We ran r2SCAN+rVV10 on rescaled r2SCAN geometries on B trapped at a vacancy of Nb in NbC [Fm-3m] (B next to 3 C) (remark: not checked against measurements) and found that its binding energy of interstitial B to the vacancy (positive if they attract, without zero-point energy) is 3.33 eV and its binding energy of interstitial B to the vacancy (positive if they attract, with zero-point energy from r2SCAN) is 3.35 eV.
When B bound to the Si vacancy in orthorhombic zirconium disilicide [Cmcm, No. 63] (the lowest of the inequivalent Si sites, B next to 2 Si) is calculated with r2SCAN (remark: not checked against measurements), the binding energy of interstitial B to the vacancy (positive if they attract, without zero-point energy) is 3.02 eV and the binding energy of interstitial B to the vacancy (positive if they attract, with zero-point energy) is 3.03 eV.
We ran r2SCAN+rVV10 on rescaled r2SCAN geometries on B bound to the Mo vacancy in hexagonal molybdenum phosphide [P-6m2, No. 187] (B next to 3 P and 3 Mo) (remark: not checked against measurements) and found that its binding energy of interstitial B to the vacancy (positive if they attract, without zero-point energy) is 0.82 eV and its binding energy of interstitial B to the vacancy (positive if they attract, with zero-point energy from r2SCAN) is 0.82 eV.
When B trapped at a vacancy of C in VC [Fm-3m] (B next to 6 V) is calculated with RPBE on rescaled r2SCAN geometries (remark: not checked against measurements; run without spin, though r2SCAN would give the crystal moments), the binding energy of interstitial B to the vacancy (positive if they attract, without zero-point energy) is 0.66 eV and the binding energy of interstitial B to the vacancy (positive if they attract, with zero-point energy from r2SCAN) is 0.66 eV.
We ran PBEsol on rescaled r2SCAN geometries on B bound to the C vacancy in cubic hafnium monocarbide [Fm-3m, No. 225] (B next to 6 Hf) (remark: not checked against measurements) and found that its binding energy of interstitial B to the vacancy (positive if they attract, without zero-point energy) is 2.74 eV and its binding energy of interstitial B to the vacancy (positive if they attract, with zero-point energy from r2SCAN) is 2.76 eV.